DFT results

ordered In0.8Al0.2P in Imm2; PET-OMat-S (machine-learned potential); transverse elastic wave velocity in the polycrystal 2.836 km/s; elastic Debye temperature θD 320.7 K
potassium sodium bromide K2NaBr3 in Immm; GGA-PBEsol; transverse elastic wave velocity in the polycrystal 1.746 km/s; elastic Debye temperature θD 182.1 K